Simulation summary

r2SCAN meta-GGA gives tetragonal SrCaO(O2) (space group No. 129) a hole self-trapping energy of 0.44 eV and a depth of the self-trapped hole's level of 1.72 eV. r2SCAN meta-GGA predicts that the (10-1) surface of NbCu2Au15In2 (space group Pm) has a surface energy of 0.9 J/m2. r2SCAN meta-GGA gives MnPt (space group Pnma) a net magnetic moment of 0.0 μB/atom. r2SCAN meta-GGA gives the (010) surface of Ge2Se3S (space group P2) (remark: about 0.5 eV more on a face of like energy) a semilocal ionisation energy of 5.70 eV and a semilocal electron affinity of 4.43 eV. r²SCAN+rVV10 gives tetragonal RbSr5Cr8P8 (space group No. 123) a largest atomic moment of 2.84 μB, a magnetisation of 0.00 T, a size of the spin polarisation at Fermi level of 0.00 % and a lead of parallel spins over the best other order of -183 meV per magnetic atom. r2SCAN meta-GGA gives the (11-20) surface plane of hexagonal Ru2ZnSn (space group No. 194) (remark: on (11−20), with the saddle 0.06 eV below the gas) a barrier to splitting gaseous H2O in r2SCAN of 0.00 eV. r²SCAN+rVV10 predicts that tetragonal zinc aluminum telluride (space group No. 82) has a volume of 31 Å³/atom. HSE06 hybrid DFT gives In14AlSb3As12 (space group P1) a volume of 29 Å³/atom. DD-RSH-CAM gives rhombohedral Ba3BeO4 (space group No. 167) a computed band gap by DD-RSH-CAM of 5.62 eV. r2SCAN meta-GGA predicts that rhombohedral Mg3HgB6O13 (space group No. 160) has a net magnetic moment of 0.0 μB/atom. r2SCAN meta-GGA gives the neutral V_Pt defect in trigonal Pt2In3 (space group No. 164) (under platinum-rich conditions) a formation energy of 1.5 eV. r2SCAN meta-GGA predicts that the (10-12) surface plane of hexagonal titanium monocarbide (space group No. 194) has a work function of 3.2 eV. Experiment gives TiC (Fm-3m) a work function of 3.35 eV (effective Richardson value, thermionic emission). r2SCAN meta-GGA gives the (001) surface plane of tetragonal Ca2Ti4O7 (space group No. 139) a work function of 2.5 eV. r2SCAN meta-GGA predicts that rhombohedral Ca3Hf5C5O3 (space group No. 160) (remark: the magnetic order is undecided) has a net magnetic moment of 0.0 μB/atom. r2SCAN meta-GGA predicts that HfTi3C2S3 (space group R3m) has a formation energy of -1.3 eV/atom. r2SCAN meta-GGA gives a dilute O dopant in monoclinic VMoC (space group No. 14) a heat of solution of O on C's site of -2.08 eV, a heat of solution of O on C's site at saturation of 1.75 eV and a change of volume by one atom of O on C's site of -0.6 Å³. r2SCAN meta-GGA predicts that the (010) surface of Cu3Zn2TaO6 (space group C2/m) has an ionization energy of 4.5 eV. r2SCAN meta-GGA predicts that the (100) surface of Ti3Ge (space group I4/mmm) has a surface energy of 1.8 J/m2. r2SCAN meta-GGA predicts that the (210) surface plane of orthorhombic ordered In0.25Al0.75N (space group No. 31) has a surface energy of 2.1 J/m2. r2SCAN meta-GGA predicts that hexagonal ordered Ta0.5Nb0.5Si2 (space group No. 181) has a formation energy of -0.5 eV/atom. r2SCAN meta-GGA predicts that triclinic Li3Nb2WO6 (space group No. 2) has a bulk modulus of 167 GPa. r2SCAN meta-GGA gives orthorhombic Nb29N50 (space group No. 38) (remark: the magnetic order is undecided) a net magnetic moment of 0.0 μB/atom. DFT (PBEsol) predicts that tetragonal Re9Al8Si10 (space group No. 107) has a net magnetic moment of 0.0 μB/atom. the study of a defect in DD-RSH-CAM (with r²SCAN+rVV10's lattice and size correction) gives the In_Zn defect in rhombohedral zinc hexafluorostannate (space group No. 148) a defect's donor level by DD-RSH-CAM, below the conduction-band bottom of 1.54 eV, a defect's acceptor level by DD-RSH-CAM, above the valence-band top of 9.91 eV and a defect's deepest level by DD-RSH-CAM, from the nearer band edge of 1.54 eV.